First-principles data

When a V_O–F complex near the o-Hf0.5Zr0.5O2(100)/a-Al2O3 interface (a-Al2O3 side of interface 1, d = 0.0 Å) is calculated with HSE06 (remark: one site in one model), the total spin magnetization in charge state -1 is 0.00 μ_B, the length of the shortest bond formed by the F atom, with Al, charge state -1 is 1.886 angstrom and the IAO charge on the fluorine atom (q = -1) is -0.47 e. We ran HSE06 on Ga vacancy near the pseudomorphic Al0.5Ga0.5N/GaN(0001) interface (6.2 Å inside GaN from its Ga-polar (0001) interface with Al0.5Ga0.5N (interface 1), bonded to 4 N) (remark: one site in one model) and found that its total spin magnetization in charge state -2 is 1 μ_B, its closest N–N distance across the vacancy at charge -2 is 3.46 angstrom and its largest atomic Hirshfeld spin population, on N, charge state -2 is 0.74 μ_B. We ran HSE06 on a regular O atom (as a self-trapping site) near the interface of SiO2 on the polar faces of 4H-SiC (model 3) (1.1 Å into a-SiO2 from interface 1 (a-SiO2 on Si-face (0001) 4H-SiC), 2 Si neighbors) (remark: one site in one model) and found that its total spin magnetization in charge state 0 is 0.00 μ_B. When interstitial H near the interface of amorphous Y2O3 on amorphous SiO2 (2.0 Å into the amorphous SiO2 from interface 1, bonded to 1 O at charge +1, bonded to 1 Si at charge -1) is calculated with HSE06 (remark: one site in one model; the H stays a proton, with its electrons on the stack's own atoms), the total spin magnetization in charge state 0 is 1 μ_B, the length of the shortest bond formed by the H atom, with O, charge state 0 is 0.964 angstrom, the IAO charge on the hydrogen atom (q = 0) is 0.41 e and the largest atomic Hirshfeld spin population, on Y, charge state 0 is 0.25 μ_B.